formula  symmetry  theory  result
CsK2MgBr5  Immm  r2SCAN+rVV10  modulus of the potassium nuclear quadrupole coupling e²Qq/h 1.43 MHz; highest zero-field quadrupole resonance frequency of the K nuclei 0.727 MHz; electric field gradient (EFG) V_zz at magnesium nuclei 0.109 ×10²¹ V/m²; EFG asymmetry parameter η at the Mg site 0.76; modulus of the magnesium nuclear quadrupole coupling e²Qq/h 0.524 MHz; highest zero-field quadrupole resonance frequency of the Mg nuclei 0.144 MHz
tetragonal TbCo₉Si₄  I4/mcm  r²SCAN  interband contribution to ε_2 at 0.5 eV 80; interband contribution to ε_2 at 0.75 eV 70; interband contribution to ε_2 at 1 eV 39; interband contribution to ε_2 at 1.25 eV 31; interband contribution to ε_2 at 1.5 eV 27; interband contribution to ε_2 at 2 eV 19